Calculated properties

At the r²SCAN level, N_O in a-InGaZnO$_4$ (cooling rate 3 K/ps) (charge +1, as N bonded to an O, with O bonded to Zn at 1.98 Å, In at 2.23 Å, and N bonded to Ga at 1.90 Å, Zn at 2.01 Å, Zn at 2.01 Å) (remark: a learned potential made the glass) shows a O-N bond length of 1.491 Å, a highest harmonic wavenumber of the defect's atoms, with the host held of 838 cm-1, a Bader charge of that O of -0.88 e and a Bader charge of that N of -0.88 e.
At the HSE06-D3(BJ)//r²SCAN+rVV10 level, the reaction O-H* + SiH3(NMe2) → O-SiH3* + HNMe2 (first ligand exchange) on a-SiO$_2$ with 4.1 OH/nm² (in-plane supercell area 1.45 nm²) (remark: r2SCAN+rVV10 missed its lab check on barriers; a lower path may exist; one patch of a glass that a learned potential made) shows an activation barrier (from the adsorbed state) of 0.24 eV, a transition-state energy (relative to the separated reactants) of -0.64 eV, a reverse barrier (from the adsorbed products) of 0.61 eV and an overall barrier (largest rise from any state to a later one, desorption included) of 0.67 eV.